First-principles data

Within DFT-LDA, Ge2Sn3 (space group C2/m) is found to have a density of states within about 0.4 eV of the Fermi level of 0.137 states/eV per atom.
Within DFT (PBE), Be10HfZr (space group P6/mmm) is found to have a density of states within about 0.4 eV of the Fermi level of 0.245 states/eV per atom.
B2 VMn was studied in DFT (PBEsol) (remark: doubtful: the average over energy may be far from the value at the Fermi level itself, and can even change the other way), where its density of states within about 0.4 eV of the Fermi level equals 0.511 states/eV per atom.
Within r2SCAN meta-GGA, tetragonal FeCu4Al5 (space group P4/mmm, #123) is found to have a density of states within about 0.4 eV of the Fermi level of 0.244 states/eV per atom.
Within r²SCAN+D3(BJ), neutral Nb_W in hexagonal NbWSe4 (space group P-6m2, #187) (24-site supercell) is found to have a density of states within about 0.4 eV of the Fermi level of 0.537 states/eV per atom.
S_As in monoclinic Ga3NPAs (space group Cm, #8) (doped with 25% sulfur) was studied in DFT (PBEsol), where its density of states within about 0.4 eV of the Fermi level equals 0.102 states/eV per atom.
Within DFT (PBEsol), Cl substituting for Se in a sheet of TaSe2 (12.5% Cl) is found to have a density of states within about 0.4 eV of the Fermi level of 0.484 states/eV per atom.
Within LAK, neutral Ta_i in monoclinic Ta5NbN3 (space group Cm, #8) (27-site supercell) is found to have a density of states within about 0.4 eV of the Fermi level of 0.377 states/eV per atom.
Within DFT (PBEsol), trigonal VMo3N4 (space group P-3m1, #164) (biaxially strained by -1% in the (0001) plane) is found to have a density of states within about 0.4 eV of the Fermi level of 0.409 states/eV per atom.
Sn_Si (site 3 of 5) in hexagonal Si5C (space group P-6m2, #187) (1-in-30 replacement) was studied in rev-vdW-DF2, where its density of states within about 0.4 eV of the Fermi level equals 0.159 states/eV per atom.
A neutral Ni vacancy (8-fold site) in Ni3Al4 (space group P-1) (35-atom cell) was studied in PW91, where its density of states within about 0.4 eV of the Fermi level equals 0.489 states/eV per atom.
Within optB88-vdW, Ta3W4 (space group R3) is found to have a density of states within about 0.4 eV of the Fermi level of 0.568 states/eV per atom.
orthorhombic TiMo (space group Cmmm, #65) was studied in DFT (PBEsol), where its density of states within about 0.4 eV of the Fermi level equals 1.053 states/eV per atom.
Within DFT (PBE), monoclinic W2MoC3 (space group Cm, #8) is found to have a density of states within about 0.4 eV of the Fermi level of 0.181 states/eV per atom.
monoclinic Hf4Ti3IrSi8 (space group Pm, #6) was studied in r2SCAN meta-GGA, where its density of states within about 0.4 eV of the Fermi level equals 0.416 states/eV per atom.
Within DFT-LDA, Ga_Sn in tetragonal Sn2CSi (space group P-4m2, #115) (1-in-16 replacement) is found to have a density of states within about 0.4 eV of the Fermi level of 0.177 states/eV per atom.
Ge_Si in orthorhombic Mo5B2Si (space group Fmmm, #69) (1-in-4 replacement) was studied in DFT (PBE), where its density of states within about 0.4 eV of the Fermi level equals 0.615 states/eV per atom.
Within DFT (PBEsol), orthorhombic In4AlB3Sb4As4 (space group Imm2, #44) is found to have a density of states within about 0.4 eV of the Fermi level of 0.180 states/eV per atom.
trigonal Nb2CN (space group P-3m1, #164) was studied in DFT (PBE), where its density of states within about 0.4 eV of the Fermi level equals 0.384 states/eV per atom.
Within r²SCAN+rVV10, cubic Fe (iron) (space group Fm-3m, #225) (remark: doubtful) is found to have a density of states within about 0.4 eV of the Fermi level of 1.553 states/eV per atom.
Within DFT-LDA, tetragonal LaIrGe3 (space group I4mm, #107) is found to have a density of states within about 0.4 eV of the Fermi level of 0.321 states/eV per atom.
Within r2SCAN meta-GGA, Cl substituting for O (next to 1 W) in K2TiWO6 (space group Amm2) (1 in 18) is found to have a density of states within about 0.4 eV of the Fermi level of 0.034 states/eV per atom.
A neutral O vacancy (next to 2 Ru and 1 W) in WRu2IrO8 (space group Cmmm) (24-atom cell) was studied in DFT (PBE), where its density of states within about 0.4 eV of the Fermi level equals 0.633 states/eV per atom.
Within r2SCAN meta-GGA, trigonal TiNb3Ru6Al2 (space group P-3m1, #164) (remark: doubtful) is found to have a density of states within about 0.4 eV of the Fermi level of 0.260 states/eV per atom.